Calculated properties

the reaction C2H6* → C2H5* + H* on Pt(111) by harmonic transition-state theory on RPBE//rev-vdW-DF2 => log10 of the reverse rate coefficient in s⁻¹ per surface site at 300 °C, for unit coverages of the reacting species 6.4, log10 of the probability of reaction per surface impingement from the gas at 300 °C -11.2
cubic diamond (C), Cu interstitial, BTE-RTA, T = 300 K, q = +1, n_def = 1e20 cm⁻³, carrier-phonon scattering not included by HSE06 (partly with r²SCAN force constants) + T-matrix and Boltzmann transport (remark: the same calculation in r2SCAN missed its lab check on dopants that give free carriers; may not be converged in the phonon mesh; from a small supercell, whose images affect the defect strongly) => frequency below which phonons contribute 50% of κ_L 12 THz, cutoff phonon mean free path for 50% accumulation of κ_lat 91 nm
beta-Ga2O3 (space group C2/m, no. 12), N interstitial, charge 0, spin 1/2, about C1 symmetry, nucleus: O with 3 Ga at 1.83 to 1.95 Å, 2.74 Å from the atom with the most spin by HSE06 => isotropic part of the ¹⁷O hyperfine tensor -8.37 MHz, ¹⁷O axial hyperfine parameter b with A∥ = a + 2b -2.19 MHz, ¹⁷O NQCC 6.65 MHz, η_EFG 0.08, site spin magnetisation (Voronoi-cell integration) 0.012 electrons, PAW-sphere s spin population of the atom 0.001 electrons
bulk ScF3 (space group Pm-3m), etch reaction ScF3(s) + 2 NH3(g) → ScF3(NH3)2(g) by rev-vdW-DF2//r²SCAN+rVV10 (remark: only r2SCAN+rVV10 has a lab check's verdict) => ΔE_rxn per atom removed (overall reaction) 0.88 eV
the reaction BH2* → BH* + H* on Ir(111) by harmonic transition-state theory on rev-vdW-DF2 (remark: this method missed its lab check on barriers) => log10(k_f/s⁻¹) at 200 °C 13.0, log10(k_f/s⁻¹) at 300 °C 13.0, log10(k_f/s⁻¹) at 400 °C 13.1, log10 of the reverse rate coefficient in s⁻¹ per surface site at 300 °C, for unit coverages of the reacting species 9.0
InAs (space group F-43m), Sn on In's site at the coherent twin boundary on (111), a rotation twin, charge +1 by r2SCAN (remark: not checked against measurements) => dopant segregation energy at the site closest to the fault plane, taken from the side of the polar fault with the lower dopant energy, negative values meaning segregation is favored 0.009 eV, dopant segregation energy at the most favorable site near the fault, taken from the side of the polar fault with the lower dopant energy, negative values meaning segregation is favored -0.002 eV
the aqueous oxidation of the Si-Si bond of SiH2(OH)-Si(SiH3)2GeH3 (a cluster model of SiGe) by HO2⁻, 3 further explicit waters, etchant at 1 mol/L, multistep oxidation by ωB97M-V/SMD//B3LYP-D4 (remark: this method missed its lab check) => gas-phase electronic contribution to the activation free energy at 25 °C 13.6 kJ mol⁻¹, continuum solvation correction ΔΔG_solv to the free-energy barrier at 25 °C 8.3 kJ mol⁻¹, ΔZPVE term in ΔG‡ (25 °C) -0.1 kJ mol⁻¹, thermal contribution to the activation enthalpy (excluding zero-point energy) at 25 °C -1.5 kJ mol⁻¹, entropy term (-TΔS) of the free energy barrier at 25 °C 4.0 kJ mol⁻¹
the reaction Al(N(CH3)2)(CH3)2* → Al(N(CH3)2)(CH3)* + CH3* on Al-terminated γ-TiAl(110) by RPBE//rev-vdW-DF2 (remark: no saddle was found on the path; the top lies below the separated reactants or products) => energy barrier of the proposed pathway from the adsorbed reactant -0.09 eV, barrier along the proposed path, relative to the gas-phase reactant -0.68 eV
Ge-substituted anatase TiO2 (4 Ge on Ti sites per 8 formula units), single stress-free SQS cell, P2221 by r²SCAN+rVV10 (remark: not checked against measurements) => ⟨Ge–X⟩ bond length 1.892 Å, shortest Ge–X bond (X = any bonded atom) 1.881 Å, Ge effective coordination number 6, largest deviation of Ge from its ideal lattice site 0.07 Å, ⟨Ti–X⟩ bond length 1.940 Å, shortest Ti–X bond (X = any bonded atom) 1.919 Å
gaseous RuF3, name: ruthenium trifluoride by ωB97M-V without VV10//ωB97X-D3(BJ) => molecular dipole moment 2.58 D
reaction TeBr(NH2)(g) + e⁻ → TeBr(g) + NH2⁺(g) + 2e⁻ by B2GP-PLYP-D3(BJ)//ωB97X-D3(BJ) (remark: not checked against measurements) => 0 K thermochemical threshold energy 13.34 eV
unsupported 8-cation-layer (011) slab cleaved from ferroelectric o-ZrO2 (Pca21), polar axis c, in-plane lattice relaxed, with areas as cut, with 1 × (OH⁻ added on the positive face and H⁺ added on the negative face) per 38 Å² cell by r²SCAN+rVV10 (remark: not checked against measurements) => mean bond length of oxygen with 2 cation neighbours on the positively polarised face 1.99 Å, average net atomic charge (Bader) of oxygen with 2 cation neighbors at the polarization's positive face -1.27 e, mean bond length of oxygen with 3 cation neighbours on the positively polarised face 2.10 Å, average net atomic charge (Bader) of oxygen with 3 cation neighbors at the polarization's positive face -1.30 e, average bond length of OH coordinated to 1 cation on the positively polarized surface 1.94 Å, avg. Bader partial charge of OH (bound to 1 cation, positive polar surface) -0.64 e
cubic zinc-blende ZnO with 33.3% of the cations substituted by Mg, stress-free, Zn32Mg16O48 SQS supercell, one configuration by r²SCAN+rVV10 => effective coordination number of zinc 4.0, mean interatomic distance from Zn to its bonded neighbors 1.970 Å, effective coordination number of magnesium 4.0, mean interatomic distance from Mg to its bonded neighbors 1.959 Å, effective coordination number of oxygen 4.0, mean interatomic distance from O to its bonded neighbors 1.967 Å
near-interface O vacancy in the nitrided SiO2/4H-SiC system on the polar (0001) and (000-1) faces, 0.9 Å into the amorphous SiO2 from interface 1, the Si face, (0001), of 4H-SiC against nitrided SiO2 by TASK (remark: one site in one model; one charge is only metastable; the same calculation in HSE06 missed its lab check) => position of the +2/+1 charge transition level relative to the valence-band maximum of 4H-SiC -0.06 eV, position of the +2/0 charge transition level relative to the valence-band maximum of 4H-SiC -0.24 eV, position of the +1/0 charge transition level relative to the valence-band maximum of 4H-SiC -0.41 eV
dissociative electron capture by gaseous PtCl(CO)2 to form the PtCl(CO)⁻ anion and neutral CO by B2GP-PLYP-D3(BJ)//ωB97X-D3(BJ) (remark: not checked against measurements) => 0 K thermochemical threshold energy -2.72 eV
gas-phase dissociative electron attachment e⁻ + Sn(allyl)Cl3 → SnCl3 + allyl⁻ by r²SCAN-D4//ωB97X-D3(BJ) (remark: not checked against measurements) => 0 K thermochemical threshold energy 1.55 eV
decomposition of surface-bound CH3CHCH to surface-bound CH3CCH and hydrogen adatom on Cu(111) by rev-vdW-DF2 (remark: this method missed its lab check) => activation energy from the adsorbed reactant 0.88 eV
the gas-phase reaction ZnH(OMe) → ZnH2 + HCHO by PBE0-D3(BJ) => modulus of the imaginary harmonic frequency of the transition structure 450 cm^-1, transition-state C-H bond length (bond being broken) 1.776 Å, transition-state Zn-O bond length (bond being broken) 2.107 Å, forming Zn-H bond length in the transition state 1.619 Å
homogeneous gas reaction MoO2Br2 + H2 → Mo(OH)2Br2 (addition route) by CCSD(T)//ωB97X-D3(BJ) (remark: not checked against measurements) => enthalpy change from reactants to products at 298 K 46.1 kJ mol⁻¹
α-Al2O3 (space group R-3c, no. 167), F at the O position adjacent to an Al-site vacancy, charge 0, spin 1, about C1 symmetry, nucleus: Al with 6 O at 1.82 to 1.99 Å, 1.93 Å from the atom with the most spin by HSE06 => quadrupole coupling constant C_Q(²⁷Al) 3.21 MHz, η_EFG 0.61, site spin magnetisation (Voronoi-cell integration) -0.006 electrons, PAW-sphere s spin population of the atom -0.003 electrons, PAW-sphere p spin population of the atom -0.004 electrons, atomic d spin population ρ_d (PAW sphere) -0.001 electrons
Al_Ti substitutional defect at the 180° DW on (100) in tetragonal PbTiO3, biaxially clamped to SrTiO3 along a and b, defect charge state -1, located at (0.5, 0.5, 0.5) of the paraelectric parent cell, periodic wall area 65 Å² per defect by r²SCAN on r²SCAN+rVV10 geometries (remark: not checked against measurements; uncorrected for its images' field, which can attract the wall) => E_b to the domain wall (positive if attractive) 0.123 eV, magnitude of the defect energy difference between the two domains 0.001 eV
CH2OH on Al-terminated RuAl(100) by r²SCAN+rVV10//rev-vdW-DF2 (remark: the same calculation in rev-vdW-DF2 missed its lab check) => formation energy E_f with respect to gaseous CH4, H2O and H2 0.68 eV
amorphous In-Ga-Zn-O (In:Ga:Zn = 5:1:6), Zn atom (neighbours O at 1.95, 1.96, 1.99 and 2.00 Å; nearest metal Zn at 3.04 Å; 2.65 Å from the defect) at interstitial H (charge 0; as H on metal; nearest metals Ga at 1.8 Å, Zn at 2.6 Å, Zn at 2.7 Å, Ga at 2.7 Å and In at 3.1 Å) by LAK on r²SCAN geometries (remark: a learned potential made the glass; this form is never the stable one in HSE06) => integrated s spin density within the atom's PAW sphere -0.002 electrons, atomic p spin population (PAW sphere) -0.002 electrons, n_d↑ − n_d↓ in the atom's PAW sphere 0.001 electrons
(001)-oriented polar orthorhombic Hf0.5Zr0.5O2 (space group Pca2_1) between short-circuited titanium-terminated TiN(111) electrodes, 8 cation planes thick, ordered alloy, rock-salt TiN strained to fit the film, abrupt single-domain model, polarization counted from cubic fluorite, with 1/2 O removed for each outermost cation at its top interface by PBEsol on r²SCAN+rVV10 geometries (remark: not checked against measurements; such voltages were far off in lab checks, mostly with the wrong sign) => built-in bias from the top-minus-bottom electron barrier difference at zero electric displacement 0.14 V